Formula & Symmetry & Theory & Remark & Result \\
\hline
calcium iridium gallium phosphide Ca2Ir4GaP3 & No. 115 & r2SCAN & - & real dielectric function ε1(633 nm) -2.8; Im(ε) at 633 nm 17 \\
platinum copper silicide Pt3CuSi5 & No. 15 & r2SCAN & - & small-sphere absorption in water over the 400–700 nm range 23 μm²/μm³; small-sphere absorption in water over the 700–1350 nm range 6.6 μm²/μm³ \\
intermetallic Ba3Mg8Zn & No. 160 & r2SCAN & - & Mg–Zn nearest-neighbor distance 3.10 angstrom; Mg–Mg nearest-neighbor distance 3.15 angstrom; Ba–Mg nearest-neighbor distance 3.61 angstrom \\
C7H4N2O2Se & No. 4 & r2SCAN+rVV10 & - & stiffness matrix element C46 0.8 GPa \\
intermetallic Ti5NbMn6 & No. 71 & r2SCAN & - & volume per atom 13.7 Å3/atom \\
cadmium iron neptunium oxide CdFeNpO6 & No. 102 & r2SCAN+U & - & cadmium electric field gradient (Vzz) 4.86 ×10²¹ V/m²; electric field gradient asymmetry η at the cadmium nucleus 0.57; iron electric field gradient (Vzz) 0.90 ×10²¹ V/m²; electric field gradient asymmetry η at the iron nucleus 0.75 \\
intermetallic Au6Zn5Al & No. 12 & r2SCAN & metallic, and in good metals electrons carry most of the heat & K/μ 5.57; compressional wave velocity 3.52 km/s; transverse speed of sound 1.34 km/s; Debye sound velocity vD 1.52 km/s; ΘD 181 K; κ_min 0.55 W/m·K \\
Co4GeN & No. 15 & r2SCAN & - & formation energy per atom 0.12 eV per atom \\
rubidium chromium plutonium oxide Rb2CrPu3O12 & No. 12 & r2SCAN shifted to the HSE06 gap & - & calculated excess of the optical onset over the energy gap 0.12 eV; absorption threshold for vertical transitions at α = 10 μm⁻¹ 2.31 eV; coefficient of direct absorption for 589 nm light 2.9 per μm; ideal solar cell efficiency for a 0.5 μm thick absorber with direct absorption only 20.9 % \\
C17H12N2 & P-1 & r2SCAN + SOC & - & valence-band spin splitting 0.00 meV; valence-band spin-splitting constant 0.00 eV Å; spin splitting ΔCB 0.00 meV; spin-splitting coefficient α for conduction electrons 0.00 eV Å \\
NpPtPH & P3m1 & r2SCAN & - & Im ε_inter at ħω = 0.5 eV 21; Im ε_inter at ħω = 0.75 eV 20; Im ε_inter at ħω = 1 eV 15; Im ε_inter at ħω = 1.25 eV 12; Im ε_inter at ħω = 1.5 eV 11; Im ε_inter at ħω = 2 eV 11 \\
Y2PtCu4Ga3 & P-4m2 & r2SCAN & - & formation energy per atom -0.50 eV per atom \\